[GGA-PBEsol] Na5Si(PO4)3 in R3c: net magnetization = 0.00 Bohr magnetons per atom
[r²SCAN] FePd3H in Pm-3m: net magnetization = 0.00 Bohr magnetons per atom
[r²SCAN] TcSiP in C2/m: net magnetization = 0.00 Bohr magnetons per atom
[r2SCAN+rVV10] TlAuTe2 in P4/mbm: net magnetization = 0.00 Bohr magnetons per atom
[r²SCAN] MgAu2Sn in P4/mmm: net magnetization = 0.00 Bohr magnetons per atom
[r2SCAN+rVV10] NdAsTe in Pnma (remark: 4f moments left out): net magnetization = 0.00 Bohr magnetons per atom
[r2SCAN+rVV10] AgGaBr4 in I4_1/a: net magnetization = 0.00 Bohr magnetons per atom
[r2SCAN+rVV10] KBr2 in I4/mmm: net magnetization = 0.00 Bohr magnetons per atom
[r²SCAN] antiperovskite Ni3InN: net magnetization = 0.00 Bohr magnetons per atom
[GGA-PBEsol] BiVO4 in Pmn2_1: net magnetization = 0.00 Bohr magnetons per atom
[GGA-PBEsol] Li2Au2Sn in R-3m: net magnetization = 0.00 Bohr magnetons per atom
[r2SCAN+rVV10] TlAuCl4 in C2/m: net magnetization = 0.00 Bohr magnetons per atom